Cu$_2$In$_2$S$_3$Te in C2, [100], [010] shear strain component = +2.4% by r2SCAN (remark: without LO-TO splitting) -> ω$_{max}$(Γ) 304 cm-1
CsPdO6Cl in P312 by r2SCAN -> minimum optical phonon frequency ω$_{min}$ at the Γ point (imaginary modes negative) 53.07 cm-1